DFT results

the TaPd2Cu (100) surface (I4/mmm) (5.8 Å thick) was studied in r²SCAN+SOC, where its N(E) within ~0.2 eV of E_F equals 1.102 states/eV per atom. the RbSnCl2I (110) surface (P-1) (18.4 Å thick) was studied in HSE06, where its E_vac − E_VBM equals 6.52 eV. The (010) surface of MgCd4Se5 (Cm) (6.4 Å film) was studied in r2SCAN, where its E_vac − E_VBM equals 5.97 eV. Within SevenNet-l3i5 (machine-learned potential), Mn2Ni4Au2N (I4/mmm) (remark: not the ground state) is found to have a C11 of 170.1 GPa, a C12 of 185.3 GPa, a C13 of 153.4 GPa, a C33 of 186.9 GPa and a C44 of 48.73 GPa. KBiSTe (R3m) was studied in PBEsol+D3(BJ), where its calculated largest gap near E_F equals 1.342 eV and its calculated E_LUMO − E_HOMO equals 1.342 eV. CaAlSi (I41md) was studied in MACE-MPA-0 (machine-learned potential), where its ΔH_f equals -0.38 eV/atom. the YSeO3F (010) surface (P2_1/m) (14.0 Å thick) was studied in r2SCAN, where its specific surface energy equals 0.48 J/m2. LaLu5Nb2O14 (C2/m) was studied in HSE06, where its ΔH_f equals -3.48 eV/atom.